Computed values

According to r2SCAN, Nb on Hf's site next to a vacancy of Hf in monoclinic HfO2 [P21/c] (charge -3) (remark: such values missed their lab check) has an O 1s XPS binding energy shift from the pristine host (initial-state approximation, one atom 1.3 Å away from the defect center) of -0.39 eV, an O 1s XPS binding energy shift from the pristine host (initial-state approximation, one atom 1.4 Å away from the defect center) of -0.12 eV, an initial-state ΔEB(O 1s), defective minus perfect crystal, for a single atom 2.5 Å from the defect centre (lower signed value of 2 site types there) of -1.49 eV, an initial-state ΔEB(O 1s) w.r.t. perfect crystal (one atom at r = 2.5 Å from defect center, higher-valued of 2 site types at this r) of -0.03 eV, an O 1s XPS binding energy shift from the pristine host (initial-state approximation, one atom 2.7 Å away from the defect center) of -0.51 eV and an O 1s XPS binding energy shift from the pristine host (initial-state approximation, one atom 2.8 Å away from the defect center) of -1.12 eV.